DFT results

When Zr$_{2}$Ti$_{2}$Fe$_{2}$As$_{3}$ (space group Ima2) is calculated with DFT-HSE06, the density of states within about 0.4 eV of the Fermi energy is 0.344 states/eV per atom.
We ran vdW-DF on Ti$_{2}$Nb$_{2}$NiAl$_{7}$ (space group Imm2) and found that its density of states within about 0.4 eV of the Fermi energy is 0.583 states/eV per atom.
We ran r2SCAN+SOC on MnPt$_{9}$Au$_{2}$ (space group P4/mmm) (-0.75% biaxial strain in the (100) plane) and found that its density of states within about 0.4 eV of the Fermi energy is 0.823 states/eV per atom, its max. atomic spin moment m$_{s}$ is 3.981 Bohr magnetons and its maximum absolute local orbital moment is 0.019 Bohr magnetons.
When Nb$_{5}$Si$_{3}$ (space group I4/mcm) (+3% uniaxial strain along [100], other dimensions held) is calculated with HISS, the density of states within about 0.4 eV of the Fermi energy is 0.322 states/eV per atom.
We ran r2SCAN+rVV10 on Ti$_{5}$CuNi$_{2}$ (space group P4/mmm) and found that its density of states within about 0.4 eV of the Fermi energy is 1.453 states/eV per atom and its relative energy vs. I4/mmm ordering is -0.671 meV atom⁻¹.
We ran BEEF-vdW on RuW3Ni2Ag2Al8 (space group Fmmm) (on the lattice of RuW3Ni2Cu2Al8) and found that its density of states within about 0.4 eV of the Fermi energy is 0.449 states/eV per atom.
When VCoGe (space group Pnma) is calculated with optB88-vdW (remark: doubtful: the average over energy may be far from the value at the Fermi level itself, and can even change the other way), the density of states within about 0.4 eV of the Fermi energy is 0.909 states/eV per atom.
When ZrNb$_{3}$Se$_{8}$ (space group R$\bar{3}$m) (+2.4% biaxial strain in the (0001) plane, other dimensions held) is calculated with rev-vdW-DF2, the density of states within about 0.4 eV of the Fermi energy is 0.567 states/eV per atom, the strain energy is 10.52 meV atom⁻¹ and the average in-plane stress (tensile positive) is 3.091 GPa.
When In$_{5}$GaAs$_{2}$Sb$_{4}$ (space group Pm) (-0.5% uniaxial strain along [010]) is calculated with DFT-r2SCAN (remark: doubtful), the density of states within about 0.4 eV of the Fermi energy is 0.447 states/eV per atom.
We ran GFN1-xTB (tight binding) on Ge2Si3C2 (space group R3m) (at 1.5 GPa) and found that its density of states within about 0.4 eV of the Fermi energy is 0.137 states/eV per atom.
We ran BEEF-vdW on ordered Hf$_{0.5}$Ti$_{0.5}$AuCuIn (space group I$\bar{4}$) and found that its density of states within about 0.4 eV of the Fermi energy is 0.765 states/eV per atom.
When ordered Cs$_{0.75}$Rb$_{0.25}$O$_{2}$ (space group C2) is calculated with DFT-PBEsol, the density of states within about 0.4 eV of the Fermi energy is 1.282 states/eV per atom.
We ran PBEsol+SOC on MnWB (space group P4/mbm) and found that its density of states within about 0.4 eV of the Fermi energy is 0.803 states/eV per atom and its maximum absolute local orbital moment is 0.039 Bohr magnetons.
We ran mBEEF on Ni$_{2}$SbPO$_{8}$ (space group Imm2) and found that its density of states within about 0.4 eV of the Fermi energy is 0.125 states/eV per atom, its spin polarization around the Fermi energy is 89.69 % and its max. atomic spin moment m$_{s}$ is 1.068 Bohr magnetons.
We ran r2SCAN+D3(BJ) on TiNb$_{3}$S$_{8}$ (space group P$\bar{3}$m1) (-2% biaxial strain in the (0001) plane) and found that its density of states within about 0.4 eV of the Fermi energy is 0.442 states/eV per atom, its strain energy is 10.76 meV atom⁻¹ and its average in-plane stress (tensile positive) is -4.480 GPa.
When Hf$_{2}$NbSnS$_{8}$ (space group P2/m) (+2% uniaxial strain along [001]) is calculated with DFT-r2SCAN, the density of states within about 0.4 eV of the Fermi energy is 0.262 states/eV per atom.
When Pb5Si4C3 (space group Pm) (at 0.5 GPa) is calculated with DFT-PBEsol, the density of states within about 0.4 eV of the Fermi energy is 0.276 states/eV per atom.
When In3AuAl2Sb6 (space group Pmm2) (on the lattice of In3GaAl2Sb6) is calculated with DFT-PBEsol, the density of states within about 0.4 eV of the Fermi energy is 0.365 states/eV per atom.
We ran DFT-PBEsol on TiCr$_{2}$VC$_{2}$ (space group P6$_{3}$/mmc) (on the lattice of TiCr2AlC2) (remark: doubtful) and found that its density of states within about 0.4 eV of the Fermi energy is 0.858 states/eV per atom and its max. atomic spin moment m$_{s}$ is 0.730 Bohr magnetons.
We ran HSE03 on alpha-Ti$_{3}$AlC$_{2}$ and found that its density of states within about 0.4 eV of the Fermi energy is 0.244 states/eV per atom.
When Ti2MoSn (space group P42/mmc) is calculated with r2SCAN+rVV10, the density of states within about 0.4 eV of the Fermi energy is 1.208 states/eV per atom.
We ran DFT-PBEsol on Sn$_{3}$Ti$_{3}$C$_{4}$Ge$_{2}$ (space group P3m1) (at 1 GPa) and found that its density of states within about 0.4 eV of the Fermi energy is 0.499 states/eV per atom.
We ran GFN1-xTB (tight binding) on ordered Hf$_{0.25}$Ti$_{0.75}$Se$_{2}$ (space group C2/m) (remark: doubtful: it relaxed to a cell whose proportions differ from the given one's by over 8%) and found that its density of states within about 0.4 eV of the Fermi energy is 1.657 states/eV per atom.
When MgIn2GaSn2 (space group Ibam) is calculated with SOGGA11 (remark: doubtful), the density of states within about 0.4 eV of the Fermi energy is 0.369 states/eV per atom.